DFT results

crystal, symmetry, system, functional, remark, result, expt.
Zr4PtCu, "P4/mmm, #123", -, HISS, -, average DOS within approximately ±0.4 eV of the Fermi level 0.484 states/eV per atom, -
TiHg, "P4/mmm, #123", -, HSE, "doubtful: the cells may be in different spin or electronic states, so their differences needn't come from the stated change", average DOS within approximately ±0.4 eV of the Fermi level 0.477 states/eV per atom, -
CuAu-I-type MnPd, -, +1% uniaxial strain parallel to [001], r²SCAN, -, average DOS within approximately ±0.4 eV of the Fermi level 0.327 states/eV per atom; largest normal-mode wavenumber at the simulation cell's Brillouin-zone center 210.8 cm⁻¹; largest single-site spin moment (m_max) 4.245 μ_B; strain-induced change in total energy 0.390 meV/atom; uniaxial stress (tension positive) 0.776 GPa, "unstrained MnPd (CuAuI type, P4/mmm): ordered moment = 4.4 μB (for Mn, 298 K, neutron diffraction)"
NbW4MoC6, "P-6m2, #187", -, r²SCAN, -, average DOS within approximately ±0.4 eV of the Fermi level 0.257 states/eV per atom, -
Y2CoPtB, "P4/mmm, #123", -, r²SCAN, -, average DOS within approximately ±0.4 eV of the Fermi level 0.623 states/eV per atom; largest normal-mode wavenumber at the simulation cell's Brillouin-zone center 853.1 cm⁻¹, -
ZrTa2Ru6In3, "Cmmm, #65", -, AM05, -, average DOS within approximately ±0.4 eV of the Fermi level 0.261 states/eV per atom, -
ScFe, "Pm-3m, #221", -, r²SCAN, -, average DOS within approximately ±0.4 eV of the Fermi level 1.406 states/eV per atom; spin polarization near the Fermi level -67.09 %; largest single-site spin moment (m_max) 2.624 μ_B, -
Mg2CoAl3, "P63/mmc, #194", -, DFT-LDA, -, average DOS within approximately ±0.4 eV of the Fermi level 0.500 states/eV per atom, -
Ti6Nb3NiPd2, "Cmmm, #65", -, GGA-PBEsol, doubtful: it relaxed to a cell whose proportions differ from the given one's by over 8%, average DOS within approximately ±0.4 eV of the Fermi level 1.016 states/eV per atom; G_Hill 54.98 GPa; Young's modulus (Voigt–Reuss–Hill average) 147.7 GPa; largest normal-mode wavenumber at the simulation cell's Brillouin-zone center 272.4 cm⁻¹; Ti2NbPd–Ti2NbNi mixing energy (P4/mmm endmembers as reference) 7.778 meV/atom; Poisson's ratio (Hill) 0.344, -
W2Ni6MgZn3, "I4mm, #107", -, r²SCAN, -, average DOS within approximately ±0.4 eV of the Fermi level 0.510 states/eV per atom; largest normal-mode wavenumber at the simulation cell's Brillouin-zone center 338.9 cm⁻¹; WNi3Zn2–WNi3Mg2 mixing energy (P4/mmm endmembers as reference) -9.031 meV/atom, -
Zr2AlB6, "R-3m, #166", -, r²SCAN, -, average DOS within approximately ±0.4 eV of the Fermi level 0.155 states/eV per atom; G_Hill 192.7 GPa; Young's modulus (Voigt–Reuss–Hill average) 449.5 GPa; largest normal-mode wavenumber at the simulation cell's Brillouin-zone center 874.9 cm⁻¹; ZrB2–AlB2 mixing energy (P6/mmm endmembers as reference) 59.03 meV/atom; Poisson's ratio (Hill) 0.167, -
HfZrAg10, I4/mmm, -, r²SCAN, -, average DOS within approximately ±0.4 eV of the Fermi level 0.499 states/eV per atom; largest normal-mode wavenumber at the simulation cell's Brillouin-zone center 204.7 cm⁻¹; ZrAg5–HfAg5 mixing energy (P4/mmm endmembers as reference) 0.806 meV/atom, -